Calculated properties

InGaN2 in P3m1
functional: DFT-PBEsol
cell volume per atom: 13.4 Å³ per atom

CuAu-ordered Ga2SbAs
functional: DFT-r2SCAN
cell volume per atom: 25.7 Å³ per atom

Y2Ga2AlInN6 in P1
functional: revPBE
cell volume per atom: 14.4 Å³ per atom

TaWC in P3m1
functional: PET-OMAD-S (machine-learned potential)
cell volume per atom: 12.9 Å³ per atom

InAlSbAs in Pmn21
functional: MACE-MPA-0 (machine-learned potential)
cell volume per atom: 29.0 Å³ per atom

Hg4SeS3 in P-43m
functional: DFT (LDA)
cell volume per atom: 25.6 Å³ per atom

NbWMo2Ge4Si4 in P1
functional: AM05
cell volume per atom: 14.3 Å³ per atom

In2PSb in P3m1
functional: MACE-MPA-0 (machine-learned potential)
cell volume per atom: 31.2 Å³ per atom